A (110) slab of cubic Al1 Au2 Ti1 in Fm-3m, #225 (film thickness 11.3 Å) was studied in MS-PBEl, where its density of states within about 0.2 eV of the Fermi level equals 0.696 states/eV per atom.
trigonal Mg1 Pb1 Se3 Sn1 in P3m1, #156 was studied in PET-OMAD-S (machine-learned potential), where its elastic constant C44 equals 38.28 GPa, its Poisson's ratio (Hill average) equals 0.294, its longitudinal speed of sound in a polycrystal equals 3.649 km/s, its transverse speed of sound in a polycrystal equals 1.972 km/s and its elastic Debye temperature equals 224.0 K.
Within MACE-MPA-0 (machine-learned potential), barium replacing cesium in tetragonal Ag1 Cl3 Cs1 in I4/mmm, #139 (substitution level 1/6) is found to have a substitution energy of -2.80 eV.
zinc-blende manganese monoselenide was studied in HSE06, where its net moment equals 2.50 μB/atom.
Within HLE17, tellurium replacing sulfur (site 1 of 3) in a sheet of ordered PtS1.5Se0.5 (dopant: Te, 5.56%) (remark: doubtful) is found to have an electron affinity of 5.69 eV.
A neutral palladium antisite on the zirconium site (12-fold site) in trigonal Pd1 Te2 Zr6 in P31m, #157 (27-site supercell, all Δμ = 0 relative to the elemental phases) was studied in r2SCAN, where its defect formation energy equals 0.37 eV.
A (11-20) slab of hexagonal Li1 P1 Sr1 in P-6m2, #187 (film thickness 10.6 Å) was studied in PBEsol, where its surface energy equals 0.95 J/m2.
Within TM, a neutral zinc antisite on the iridium site (next to 4 Cu and 8 Ir) in tetragonal Cu1 Ir2 Zn1 in P4mm, #99 (32-site supercell, all Δμ = 0 relative to the elemental phases) (remark: doubtful: it includes the strain energy of another functional's geometry) is found to have a defect formation energy of -0.35 eV.
Within BEEF-vdW, a neutral oxygen interstitial in C15 ytterbium dialuminide (24-atom simulation cell) is found to have a density of states within about 0.4 eV of the Fermi level of 0.452 states/eV per atom.
Within r2SCAN, a (100) slab of tetragonal Au1 Ca1 Ga2 Pd1 in P4/nmm, #129 (film thickness 6.3 Å) is found to have a mean distance to the nearest neighbour of 2.627 Å, a distance between the film's outermost nuclei of 4.673 Å and a shortest distance between two atoms of 2.421 Å.
A two-dimensional crystal of monoclinic Mo1 Pt2 Se8 V1 in P2, #3 (number of layers: 1) was studied in HSE06 (remark: doubtful: this k-mesh is coarse for a metal), where its ionization energy equals 5.57 eV.
A neutral copper vacancy defect in monoclinic Au4 Cu1 Pd3 in C2/m, #12 (32-site supercell, all Δμ = 0 relative to the elemental phases) was studied in HSE06 (remark: doubtful: it includes the strain energy of another functional's geometry), where its defect formation energy equals 1.23 eV.